Computed values

[r2SCAN molecular dynamics] initially bare Si(100), with buckled dimers (p(2×2)), then modified (added Br: 1.7 per nm²), recoil ejection of SiBr from the surface, kick along the outward normal to the group SiBr as a whole, which has 3 Si-Si bonds to the surface and whose Si lies 2.08 Å below the highest atom, 1.18 nm² cell at 0 K, one trajectory after a recoil of 16.93 eV: net restoring force F acting on the recoiling SiBr at 77.82 fs = 0.86 eV/Å, net restoring force F acting on the recoiling SiBr at 91.34 fs = 0.35 eV/Å, net restoring force F acting on the recoiling SiBr at 104.44 fs = 0.14 eV/Å